{"formula": "F-terminated m-HfO₂(1̄11) (18.3 F nm⁻²)", "case": "ligand transfer F* + SiBr4 → Br* + SiFBr3, which hands Br to a top Hf atom (originally bonded to 5 F and 3 O), in-plane supercell area: 1.31 nm2", "xc": "r2SCAN+rVV10", "remark": "not checked against measurements; the product has a lower form; the starting site has a lower form; the surface is metastable, as it has a lower form", "reaction energy (from the separated reactants to the separated products) [eV]": 1.06, "desorption energy of the gaseous product [eV]": 0.94}
{"formula": "the reaction HCN* → CH* + N* on Si-terminated tetragonal WSi2(112) precovered with 14.5 Si per nm²", "case": "1.24 nm² cell", "xc": "RPBE//rev-vdW-DF2", "remark": "not checked against measurements; an adsorbed state may be short-lived; the search may have missed a lower arrangement of the layer", "reaction energy (each species adsorbed separately) [eV]": -1.74}
{"formula": "α-cristobalite SiO2(101) with 4.9 single silanols per nm²", "case": "reaction O-H* + Co(iPr-amd)2 → O-Co(iPr-amd)* + HiPr-amd (first ligand exchange; iPr-amd = N,N'-diisopropylacetamidinato), 1.63 nm² cell", "xc": "rev-vdW-DF2//r2SCAN+rVV10", "remark": "not checked against measurements", "reaction energy (from the separated reactants to the separated products) [eV]": -0.30, "reaction energy (from the separated reactants to the adsorbed products, before desorption) [eV]": -1.60, "desorption energy of the gaseous product [eV]": 1.31}
{"formula": "the reaction Ir(cyclo[C(CH2)CHCHCHCH])* → Ir* + cyclo[C(CH2)CHCHCHCH]* on Ir(211) precovered with 3.7 O per nm²", "case": "1.09 nm² cell", "xc": "RPBE//rev-vdW-DF2", "remark": "this method puts whole depositions too far uphill", "reaction energy (each species adsorbed separately) [eV]": 0.95}
{"formula": "reaction Al(iPr-amd)Cl* → Al(iPr-amd)* + Cl* on Al-terminated Ni2Al3(10-11)", "case": "iPr-amd: N,N'-diisopropylacetamidinate", "xc": "optB88-vdW//rev-vdW-DF2", "remark": "this method puts whole depositions too far uphill", "reaction energy (each species adsorbed separately) [eV]": 0.26}
{"formula": "β-Si3N4(0001) with 6.0 OH and 6.0 NH per nm²", "case": "etch step (*N)2SiF2 + HCl(g) → (*N)SiClF2 + *NH (HCl breaking the Si-N back bond; once the site has reacted with 1 HF; the site also has a dative bond to *NH2), 1.50 nm² cell", "xc": "r2SCAN+rVV10", "remark": "not checked against measurements; other bonds change too; the surface is metastable, as it has a lower form", "reaction energy (from the separated reactants to the product, at the best site found) [eV]": -1.25}
{"formula": "CH₂CH(CH₂)O* + O* → CH₂CH(CH)O* + OH* step on the (100) surface of Rh", "xc": "RPBE//rev-vdW-DF2", "remark": "not checked against measurements", "reaction energy (each species adsorbed separately) [eV]": 0.03}
{"formula": "step SiH₄* + I* → SiH₃* + HI* on Mo(110) with a preadsorbed I coverage of 6.2 nm⁻²", "case": "periodic surface cell of 1.12 square nanometres", "xc": "RPBE//rev-vdW-DF2", "remark": "not checked against measurements; the layer rearranges into a higher form than its reference, and a lower one may exist; it may split as it lands; an adsorbed state may be short-lived", "reaction energy (each species adsorbed separately) [eV]": 1.11}